crystal	space group	system	theory	remark	result
reaction [AsO(OH)$_3$](aq) ⇌ [AsO$_2$(OH)$_2$]⁻(aq) + H⁺(aq)	-	-	PBE0-D3(BJ)/SMD//B3LYP-D4 with no outer waters and a literature proton hydration energy	the same calculation in ωB97M-V/SMD missed its lab check; the method's mean absolute error on like measurements is 4.1 log units	pKa value at 25 °C 5.6
the fcc Ir(111) / 3.5 O atoms per nm² / fcc Ir(111) junction	-	listed from the bottom up, close-packed rows parallel, the two leads aligned	r²SCAN	this method missed its lab check; an idealized interface	work of separation at the weakest cut 3.80 J/m²
H-covered Si(110)	-	reaction Si2H6(g) + H* → SiH3* + SiH4(g) (exchange with a surface group; the molecule's Si atom gives one of its own H atoms to the leaving group, and takes the surface's) at a surface Si atom, 1.25 nm² cell	transition-state theory on HSE06-D3(BJ)//r2SCAN+rVV10	not checked against measurements	log10 k$_{ads}$→TS (k in s⁻¹) at 800 °C 4.0
TiBr$_4$ adsorbate on (021)-oriented C49 TiSi$_2$ terminated by its Si plane (lattice constants a < c < b)	-	-	detailed balance with unit sticking on rev-vdW-DF2	this method missed its lab check on binding energies; some starts fell apart, so it may be short-lived	common logarithm of the desorption rate coefficient k$_{des}$ in s⁻¹ at 200 °C 11.5; common logarithm of the desorption rate coefficient k$_{des}$ in s⁻¹ at 300 °C 12.3; common logarithm of the desorption rate coefficient k$_{des}$ in s⁻¹ at 400 °C 12.8
amorphous Si$_3$N$_4$ substrate covered with NH$_2$ at 4.3 per nm² and NH at 4.3 per nm²	-	etch step (*N)2SiF2 + HCl(g) → (*N)SiClF2 + *NH (HCl breaking the Si-N back bond; once the site has reacted with 1 HF), at the Si atom initially bonded to two F (1.59, 1.61 Å) and two N (1.73, 1.75 Å), 1.73 Å bond cleaved, 1.16 nm² surface cell	transition-state theory on rev-vdW-DF2//r2SCAN+rVV10	r2SCAN+rVV10 missed its lab check on barriers; its edge-sharing tetrahedra may be unusually reactive; one patch of a glass that a learned potential made; one site of one small amorphous model; the surface is metastable, as it has a lower form	log10 of the rate of passage through the TS in s⁻¹ per free site from the gas-phase reactant at 1 Torr and 25 °C -14.2; log10 of the rate of passage through the TS in s⁻¹ per free site from the gas-phase reactant at 1 Torr and 250 °C -7.3; log10 of the rate of passage through the TS in s⁻¹ per free site from the gas-phase reactant at 1 Torr and 600 °C -3.6; log10 of the elementary-step rate constant in s⁻¹ from the adsorbed state at T = 25 °C -9.7; log10 of the elementary-step rate constant in s⁻¹ from the adsorbed state at T = 250 °C -0.6; log10 of the elementary-step rate constant in s⁻¹ from the adsorbed state at T = 600 °C 4.1
clean α-Al$_2$O$_3$(0001) surface	-	C atom (bonded to 3 H and C; one of 2 alike) of intact adsorbed ZnEt2, adsorbed at an areal density of 0.73/nm²	r2SCAN ΔSCF on r2SCAN+rVV10 geometries	its lab check passed, but had no case like this; at best metastable, as a reacted form is lower	C 1s core-electron binding energy (CEBE) from the adsorbate-free substrate's vacuum level on a scale anchored to one measured line 290.17 eV
gas-phase reaction Ru(C2H5)Cp(CO) + Si(OH)2(OSiH3)2 → RuH(OSi(OH)(OSiH3)2)(C2H5)Cp(CO)	-	second reactant: a molecular model of a geminal silanol; surface modeled: silica	r2SCAN-D4//ωB97X-D3(BJ)	not checked against measurements; a species has a lower, rearranged form	reaction enthalpy ΔH$_r$ (298 K) 1.3 kJ mol⁻¹
isolated In adatom on an unsupported 1T-HfS$_2$ monolayer	-	-	rev-vdW-DF2	depends on the cell's size; not checked against measurements	formation energy in the neutral charge state (μ_In from bulk In) 0.08 eV
the aqueous cleavage of the Si-N bond of Si(NH2)2F-N(SiH3)2 (a cluster model of silicon nitride) by H3PO4	-	3 further explicit waters, etchant at 1 mol/L, associative path	LC-ωPBE-D3(BJ)/SMD//B3LYP-D4	this method missed its lab check; probably overstates the barrier, as another protonated group would leave first; ωB97M-V's Si-N barriers are far below those from measured etch rates	Δ‡G at 25 °C (greatest increase from the reactants or any preceding local minimum) 41.8 kJ mol⁻¹; log₁₀(k$_{TST}$/s⁻¹) per bond (25 °C, [etchant] = 1 M) 5.5
gas-phase reaction e + RuOF$_3$ → RuOF$_2$ + F⁺ + 2e	-	-	PBE0-D3(BJ)//ωB97X-D3(BJ)	not checked against measurements	0 K thermochemical limit for the reaction 20.50 eV
elementary step Al(C$_2$H$_5$)$_3$* + RhCl(CO)$_2$* → Al(C$_2$H$_5$)$_3$Cl* + Rh(CO)$_2$* on Al/Rh-terminated RhAl(110)	-	-	harmonic transition-state theory on optB88-vdW//rev-vdW-DF2	the same calculation in rev-vdW-DF2 missed its lab check on barriers; a lower path, on which other bonds change too, may exist	base-10 logarithm of the per-site forward rate constant in s⁻¹ at 200 °C and unit coverages 9.6; base-10 logarithm of the per-site forward rate constant in s⁻¹ at 300 °C and unit coverages 10.2; base-10 logarithm of the per-site forward rate constant in s⁻¹ at 400 °C and unit coverages 10.7; common logarithm of the rate constant of the back reaction in s⁻¹ per site, at 300 °C and unit coverages 7.2
gaseous MoI	-	name: molybdenum monoiodide	binary-encounter-Bethe (BEB) theory on Hartree-Fock orbitals with an ωB97M-V threshold	not checked against measurements; its ionization threshold is unsure; Hartree-Fock's electronic state may differ from DFT's	peak total electron-impact ionisation cross-section 12.1 Å²; electron ionization (EI) cross-section peak energy 54 eV
interstitial H near the interfaces of HfO$_2$ on an interfacial SiO$_2$ layer on Si(001)	-	6.5 Å on the Si side of interface 1, the top Si(001) face under SiO$_2$, coordinated by 2 Si at charge +1 and by 1 Si at charge -1	HSE	one site in one model	total spin moment in charge state -1 0.00 Bohr magnetons; minimum bond length at the H atom (H–Si bond), charge state -1 1.725 Å; IAO atomic charge of H for the defect in charge state -1 -0.25 e
O_i defect in amorphous In-Zn oxide, cation ratio In:Zn = 1:5	-	at a site where it rests at charge 0 as a peroxide ion, with O bonded to In at 2.16 Å, In at 2.21 Å, and O bonded to Zn at 1.97 Å, Zn at 2.00 Å	r²SCAN	a learned potential made the glass; not checked against measurements, and a related check on crystals missed; a single hole may be bound too weakly; one site in one model; a lower form of another sort isn't counted	(0/-1) level's depth below the conduction band minimum 0.49 eV; (-1/-2) level's depth below the conduction band minimum 0.74 eV; (0/-1) level relative to the valence band maximum 0.37 eV; (-1/-2) level relative to the valence band maximum 0.12 eV
CsCl-type NiAl bicrystal with W-for-Al substitution at its Σ5 (310)[001] symmetric tilt boundary	-	GB solute coverage = 1.29 atoms nm⁻²	GGA-PBEsol	not checked against measurements	energy of segregation from the same kind of site in bulk NiAl to the most stable site (negative if bound) -0.36 eV
bare Pt(111)	-	butanethiol adsorbed, 1.07 nm² cell	transition-state theory on rev-vdW-DF2//r2SCAN+rVV10	this method missed its lab check on desorption; its electronic state is in doubt	Arrhenius E$_a$ for molecular desorption at 250 °C 1.61 eV; log10 of the rate constant for non-dissociative desorption in s⁻¹ at 150 °C -1.2; log10 of the rate constant for non-dissociative desorption in s⁻¹ at 250 °C 2.5; log10 of the rate constant for non-dissociative desorption in s⁻¹ at 350 °C 5.0; log10 of the rate constant for non-dissociative desorption in s⁻¹ at 450 °C 6.7
amorphous In-Ga-Zn-O (In:Ga:Zn = 2:1:2)	-	O atom (bonded to 1 In, 1 Ga and 1 Zn; to 2 In, 1 Ga and 1 Zn without the defect; 3.06 Å from the defect) at an O vacancy (charge +2; the missing O was bonded to 2 In, 1 Ga and 1 Zn; nearest metals Zn at 2.0 Å, Ga at 2.4 Å, In at 2.4 Å, In at 2.4 Å and Zn at 3.2 Å)	LAK on r2SCAN geometries	such values missed their lab check; a learned potential made the glass; includes a lasting rearrangement of the glass	C_Q(¹⁷O) 2.70 MHz
the reaction CHCHC* → CHC* + CH* on Ru(10-11)	-	-	r2SCAN+rVV10//rev-vdW-DF2	not checked against measurements	reaction energy relative to isolated adsorbed species, without coadsorbate interactions -0.75 eV
the gas-phase dissociative electron attachment e⁻ + ScMe → Sc + CH3⁻	-	-	B2GP-PLYP-D3(BJ)//ωB97X-D3(BJ)	not checked against measurements	0 K thermochemical limit for the reaction 2.23 eV
bare tungsten(110)	-	reaction Mo(CO)6 → Mo(CO)5* + CO* at a full inhibitor layer of CF3COOH (bound by CF3COOH → C2OF3* + O* + ½ H2; 3.4 per nm²), in-plane cell area 1.48 nm²	optB88-vdW//r2SCAN+rVV10	not checked against measurements; the inhibitors move aside, over an unknown barrier	reaction energy to the adsorbed products, relative to the separated reactants -0.04 eV
Ni_Mo in free-standing monolayer 2H-MoTe$_2$	-	-	dielectric-dependent range-separated hybrid r2SCAN	such values missed their lab check	(+2/+1) level relative to the valence band maximum -0.17 eV; (+2/+1) level's depth below the conduction band minimum 2.08 eV; vacuum-aligned ε(+2/+1) -5.57 eV; (+1/0) level relative to the valence band maximum 0.60 eV; (+1/0) level's depth below the conduction band minimum 1.30 eV; vacuum-aligned ε(+1/0) -4.80 eV
amorphous In-Ga-Zn-O (In:Ga:Zn = 10:1:1)	-	O atom (bonded to 3 In and 1 Zn at 2.04 to 2.26 Å), sample 4, generated by quenching, no defect introduced	LAK on r2SCAN geometries	such values missed their lab check; a learned potential made the glass	C_Q(¹⁷O) 1.56 MHz
clean TiN(100)	-	tricarbonyl(trimethylenemethane)ruthenium adsorbed on a full inhibitor layer of hexanethiol (bound by HexSH → C6H13S* + ½ H2; 5.6 per nm²), lateral cell area 1.78 nm², under 10 Pa of gas	transition-state theory on optB88-vdW//r2SCAN+rVV10	not checked against measurements; its electronic state is in doubt; with estimated vibrations	log10 of the equilibrium fractional coverage by the intact molecule at 250 °C, ignoring reactions -10.6
gaseous HfO⁻	-	doublet, anion of: hafnium monoxide	ωB97X-D3(BJ)	-	net atomic charge of hafnium in the Hirshfeld scheme -0.38 e; net atomic charge of oxygen in the Hirshfeld scheme -0.62 e; Hirshfeld spin population ρ$_{spin}$(Hf) 1.01; Hirshfeld spin population ρ$_{spin}$(O) -0.01
amorphous HfO$_2$ surface with an OH density of 6.7 nm⁻²	-	full inhibitor layer of 1,2,4-triazole (bound by triazole + OH* → C2H2N3* + H2O), 1.19 nm² surface unit cell, packing density 4.2 molecules/nm²	r2SCAN+rVV10	one patch of a glass that a learned potential made	maximum opening diameter after the weakest-bound molecule is lost 2.9 Å; fractional surface coverage by the molecules' van der Waals spheres 0.83; diameter of the largest pinhole in the layer 1.8 Å; mean z$_{top}$ of the molecules above the surface 1.7 Å
an extra Ru atom in hydrogenated amorphous silicon carbonitride (SiCN:H) with 39% H	-	charge 0, mean over cells	r2SCAN+rVV10 on r2SCAN geometries	not checked against measurements; the glass is a bond-switching model; an electronic state is unsure; a saddle is unconfirmed; a lower path may be missing	migration barrier over 10 Å from the lowest-energy site 3.41 eV
Cu	Fm$\bar{3}$m, cubic	B_i-H_i defect pair, supercell of 108 sites, d(B–H) = 2.73 Å, 2 host neighbors in common, CN(B–Cu) = 6, CN(H–Cu) = 6	r²SCAN	not checked against measurements; the lone B has another site of nearly the same energy	E$_{bind}$ (> 0 attractive, < 0 repulsive) -0.050 eV
aqueous conversion of [Cd(NO3)2(H2O)4] (pentagonal bipyramidal, singlet, ligand bound by 3 O) to [Cd(NO3)2(H2O)2] (octahedral, singlet, ligand bound by 4 O)	-	balanced by liquid water; ligand, in any protonation state: nitrate	r2SCAN-D4/SMD//B3LYP-D4 with no outer waters	not checked against measurements	standard Gibbs energy change at 25 °C 12.9 kJ mol⁻¹
C dangling bond (backed by three Si, a C adatom on the hollow site) near the interface of SiO2 on the polar faces of 4H-SiC (model 3)	-	a-SiO$_2$, 0.4 Å from interface 1 with the Si-terminated (0001) face of 4H-SiC	HSE	one site in one model; this method missed its lab check	vertical +1-to-0 level measured from the valence band maximum of 4H-SiC 0.68 eV; lattice relaxation energy following the vertical +1 → 0 transition 0.52 eV; vertical 0-to-+1 level measured from the valence band maximum of 4H-SiC -0.26 eV; lattice relaxation energy following the vertical 0 → +1 transition 0.41 eV; ΔQ (+1/0) 1.1 amu^½ Å
SiOCN (amorphous, 11 at% H, model formula Si$_{40}$O$_{40}$N$_{18}$C$_{10}$H$_{14}$)	-	reaction Si-N + H2O → Si-OH + H-N of one molecule with one Si-N bond, search over bonds of this kind, lowest result	r2SCAN+rVV10	barely checked against measurements; the glass is a bond-switching model; probably about 0.2 eV too low, to judge by coupled cluster on molecules; the attacked bond doesn't fully break	E$_{TS}$ (vs. free gas + empty glass) 0.11 eV
gaseous CF3O	-	name: trifluoromethoxy radical	r2SCAN-D4//ωB97X-D3(BJ)	this method's mean absolute error is over its lab check's limit	adiabatic EA 4.36 eV
Ga-Zn-O in the amorphous phase (Ga:Zn at. ratio 1:1)	-	O atom (neighbours Zn at 1.96 Å (which has 3 O), Zn at 2.03 Å (4 O), Zn at 2.05 Å (4 O), Zn at 2.22 Å (4 O); 4.25 Å from the defect) at an O vacancy holding one H (charge 0; as H on metal; the missing O was bonded to 1 Ga and 3 Zn; nearest metals Ga at 1.9 Å, Zn at 2.4 Å, Zn at 2.6 Å, Ga at 2.8 Å and Zn at 2.9 Å)	LAK on r2SCAN geometries	not checked against measurements; a learned potential made the glass; this form is never the stable one in HSE06	one-third of the trace of the ¹⁷O hyperfine tensor -45.4 MHz; smallest-magnitude principal value of the ¹⁷O hyperfine tensor -29.3 MHz; principal value of A(¹⁷O) with the second-largest magnitude -29.6 MHz; principal ¹⁷O hyperfine coupling constant of largest magnitude -77.2 MHz